Formula & Space group & System & Method & Remark & Result \\
\hline
AcOPZn(1 0 0) surface & #129 & 14.3 Å thick film & PBEsol & - & electron affinity 3.0 eV \\
ordered PtSSe0.5Te0.5 & #8 & bismuth substitutional on platinum (next to 1 S, 2 Se and 3 Te), on 1 of 12 sublattice sites & r2SCAN & - & density of states within about 0.4 eV of the Fermi level 0.183 states/eV per atom \\
AlFe2Ta & #123 & silicon substitutional on aluminum, on 1 of 8 sublattice sites & SOGGA & doubtful: it includes the strain energy of another functional's geometry & substitution energy -0.4 eV \\
Al4GaN6Sc & #156 & phosphorus substitutional on nitrogen (site 2 of 6), on 1 of 24 sublattice sites & r2SCAN & - & lattice constant a 3.212 Å; lattice constant c 15.55 Å; mean distance from the doped site to its 4 nearest neighbours 2.180 Å; change in volume per atom 3.211 % \\